DFT results

H_i near the a-HfO₂/a-Al₂O₃ interface, amorphous HfO₂ layer, 2.3 Å away from interface 2, bonded to 1 oxygen when the charge is +1 and to 2 hafnium when it is -1 by hybrid DFT (HSE06) (remark: one site in one model; a metastable level; the H stays a proton, with its electrons on the stack's own atoms; this method missed its lab check; includes rebonding) → vertical transition level relative to the a-HfO₂ valence band maximum, q = 0 → +1 3.51 eV, ionic relaxation energy in charge state +1 after a vertical transition from charge state 0 1.56 eV, mass-weighted displacement ΔQ between charge states +1 and 0 9.7 amu^½ Å